DFT results

- ordered CdS₀.₈Se₀.₂ (space group I4̄m2): HSE06 calculated direct gap Eg,dir 1.999 eV
- SnPbI₄ (space group R3̄m): rev-vdW-DF2 calculated direct gap Eg,dir 1.866 eV
- NiClI (space group R3m), at 1 GPa: PBE+D3(BJ) highest spin moment of any atom 1.302 Bohr magnetons
- In₂Cu₃Ni₃ (space group Pmm2): PET-OMat-S (machine-learned potential) cell volume per atom 13.6 Å³ per atom
- GeSn₂N₄ (space group P2₁/m): r2SCAN+D3(BJ) cell volume per atom 15.1 Å³ per atom
- LiC (space group P6₃/mmc): WC (remark: doubtful) density of electronic states g(E) within roughly 0.2 eV on either side of the Fermi level 0.440 states/eV per atom
- SnSi2Ge3 (space group Imm2), -0.5% uniaxial strain along [001]: GFN1-xTB (tight binding) (remark: without LO-TO splitting) highest Γ-point phonon frequency 353 cm⁻¹
- delafossite AgLuO₂, +1% axial strain in the [112̄0] direction: PBEsol energy difference ΔE with respect to the unstrained lattice 0.610 meV atom⁻¹, σ_uniaxial (tensile > 0) 1.468 GPa
- ordered Mg₀.₅Zn₀.₅O (space group P3m1), +1.6% axial strain in the [0001] direction: PBE lowest q = 0 optical phonon frequency ν_opt (minus sign if imaginary) 127.5 cm⁻¹, mean clamped-ion dielectric constant 3.771
- InScO₃ (space group R3c): MACE-MPA-0+D3(BJ) (machine-learned potential) ΔEf -2.76 eV/atom
- Ga3B3N5As (space group P3m1): LDA (remark: doubtful: it includes the strain energy of another functional's geometry) ΔEf 0.28 eV/atom
- VS2, sheet, -2.4% biaxial strain in its plane: PBEsol (remark: doubtful) density of electronic states g(E) within roughly 0.2 eV on either side of the Fermi level 0.748 states/eV per atom, highest spin moment of any atom 0.008 Bohr magnetons, energy difference ΔE with respect to the unstrained lattice 13.01 meV atom⁻¹
- W₃Ta₂Ge₂Si₈ (space group Fmm2), (001) plane strained biaxially by +3%: MACE-MPA-0 (machine-learned potential) cell volume per atom 14.8 Å³ per atom
- tin(IV) oxide (space group P3₂21), constrained to the TiO₂ lattice: PBE average distance from each atom to its closest neighbor 1.972 Å, mean Sn-site bond distance (CN = 4) 1.974 Å
- zinc silicon nitride (space group P3m1), at a pressure of 3 GPa: PBE (remark: without LO-TO splitting) highest Γ-point phonon frequency 1001 cm⁻¹
- Hf2ZrTiO8 (space group C222), +3.6% biaxial strain in the (001) plane: HSE06+D3(BJ)-ATM calculated energy band gap 4.57 eV